DFT results

At the r²SCAN-D4//ωB97X-D3(BJ) level, gas-phase VOBr fragmenting into VBr and atomic oxygen (remark: not checked against measurements) shows a bond dissociation energy at 0 K of 6.46 eV. According to r²SCAN-D4//ωB97X-D3(BJ), the gas-phase dissociation RuO3 → RuO2 + O (remark: not checked against measurements) has a bond dissociation energy at 0 K of 5.03 eV. According to CCSD(T)//ωB97X-D3(BJ), the gas-phase diatomic LiCl dissociating to Li + Cl (remark: not checked against measurements) has a bond dissociation energy at 0 K of 4.78 eV. According to ωB97M-V//ωB97X-D3(BJ), the gas-phase dissociation Ga(MeCp)Me2 → Ga(MeCp)Me + CH3 (remark: not checked against measurements) has a bond dissociation energy at 0 K of 3.12 eV. According to CCSD(T)//ωB97X-D3(BJ), the gas-phase diatomic CdS dissociating to Cd + S (remark: not checked against measurements) has a bond dissociation energy at 0 K of 0.99 eV. According to B2GP-PLYP-D3(BJ)//ωB97X-D3(BJ), gas-phase OsOF3 fragmenting into OsOF2 and atomic fluorine (remark: not checked against measurements) has a bond dissociation energy at 0 K of 3.50 eV. According to ωB97M-V//ωB97X-D3(BJ), gas-phase SO2Br fragmenting into SO2 and atomic bromine (remark: not checked against measurements) has a bond dissociation energy at 0 K of -0.10 eV. At the B2GP-PLYP-D3(BJ)//ωB97X-D3(BJ) level, SiCl2(OSiH3) → SiCl2 + SiH3O (gas phase) (remark: not checked against measurements) shows a bond dissociation energy at 0 K of 3.92 eV. According to PBE0-D3(BJ)//ωB97X-D3(BJ), gas-phase TiH2Cl fragmenting into TiH2 and atomic chlorine (remark: not checked against measurements) has a bond dissociation energy at 0 K of 4.65 eV. At the CCSD(T)//ωB97X-D3(BJ) level, the gas-phase dissociation TiF3(NH3) → TiF3 + NH3 (remark: not checked against measurements) shows a bond dissociation energy at 0 K of 1.06 eV. At the B2GP-PLYP-D3(BJ)//ωB97X-D3(BJ) level, gas-phase InH(NH2)2 fragmenting into In(NH2)2 and atomic hydrogen (remark: not checked against measurements) shows a bond dissociation energy at 0 K of 2.94 eV. At the r²SCAN-D4//ωB97X-D3(BJ) level, the gas-phase dissociation CF3CF2CHF2 → C2F5 + CHF2 (parent molecule: 1,1,1,2,2,3,3-heptafluoropropane) (remark: not checked against measurements) shows a bond dissociation energy at 0 K of 3.54 eV. At the B2GP-PLYP-D3(BJ)//ωB97X-D3(BJ) level, the gas-phase dissociation ZnEt(OMe) → ZnEt + OCH3 (remark: not checked against measurements) shows a bond dissociation energy at 0 K of 3.66 eV. According to ωB97M-V//ωB97X-D3(BJ), the gas-phase dissociation SiMe(NH2)2 → Si(NH2)2 + CH3 (remark: not checked against measurements) has a bond dissociation energy at 0 K of 1.52 eV. According to ωB97M-V//ωB97X-D3(BJ), the gas-phase dissociation Al(MeCp) → Al + MeCp (remark: not checked against measurements) has a bond dissociation energy at 0 K of 4.01 eV. At the B2GP-PLYP-D3(BJ)//ωB97X-D3(BJ) level, gas-phase ZrO(OH) fragmenting into Zr(OH) and atomic oxygen (remark: not checked against measurements; spin-contaminated) shows a bond dissociation energy at 0 K of 7.85 eV. According to PBE0-D3(BJ)//ωB97X-D3(BJ), gas-phase PbOCl fragmenting into PbCl and atomic oxygen (remark: not checked against measurements) has a bond dissociation energy at 0 K of 2.64 eV. According to r²SCAN-D4//ωB97X-D3(BJ), the gas-phase dissociation nPrCOOH → CH2C(O)OH + C2H5 (parent molecule: butyric acid) (remark: not checked against measurements) has a bond dissociation energy at 0 K of 3.21 eV. According to ωB97M-V//ωB97X-D3(BJ), the gas-phase dissociation NiCpF → NiCp + F (remark: not checked against measurements) has a bond dissociation energy at 0 K of 5.11 eV. At the ωB97M-V//ωB97X-D3(BJ) level, gas-phase C2F5COF fragmenting into CF3CFCFO and atomic fluorine (parent molecule: pentafluoropropionyl fluoride) (remark: not checked against measurements) shows a bond dissociation energy at 0 K of 4.59 eV. According to CCSD(T)//ωB97X-D3(BJ), the gas-phase dissociation Ge(O)Me → GeO + CH3 (remark: not checked against measurements) has a bond dissociation energy at 0 K of 0.45 eV. According to r²SCAN-D4//ωB97X-D3(BJ), the gas-phase dissociation ZnEt2(NH3) → ZnEt2 + NH3 (remark: not checked against measurements) has a bond dissociation energy at 0 K of 0.34 eV. According to PBE0-D3(BJ)//ωB97X-D3(BJ), the gas-phase dissociation AlH2Br → AlH2 + Br (remark: not checked against measurements) has a bond dissociation energy at 0 K of 4.33 eV. At the ωB97M-V//ωB97X-D3(BJ) level, the gas-phase dissociation SiMe3(NMe2) → SiMe2(NMe2) + CH3 (remark: not checked against measurements) shows a bond dissociation energy at 0 K of 3.94 eV.